Calculated properties

## ilmenite-type MnSnO3 [#148], (0001) biaxial strain, ε = -1.5%
rigid-ion Morse (force field) results
E_strain: 5.325 meV per atom
average in-plane stress (σxx + σyy)/2 (tensile > 0): -4.749 GPa

## InGa3B4O12 [#155]
MACE-MPA-0 (machine-learned potential) results
V/N: 9.8 A^3/atom

## WIrO4 [P-421m]
DFT-PBEsol results
formation enthalpy: -1.39 eV atom⁻¹

## ordered Ga0.375Al0.625As [#156], ordered P3m1 structure with 25% unlike-atom pairs
DFT-r2SCAN results
calculated band-gap energy: 1.47 eV

## AgGaSSe [#187]
r2SCAN+D3(BJ) results
electronic density of states near the Fermi level (within about 0.2 eV): 0.396 states/eV per atom

## cubic perovskite LaAlO3, (111) biaxial strain, ε = +3%
DFT-PBEsol results
mh* (harmonic average over directions): 0.883 m_e
E_strain: 26.87 meV per atom
average in-plane stress (σxx + σyy)/2 (tensile > 0): 12.57 GPa

## Cd3HgS3Se [#6]
DFT-PBEsol results
mh* (harmonic average over directions): 0.144 m_e
arithmetic mean of the Voigt and Reuss shear moduli: 16.13 GPa
aggregate Young's modulus Y (VRH): 44.32 GPa

## CrS2 [Fd-3m]
DFT (LDA) results
magnetic moment: 0.67 μB/atom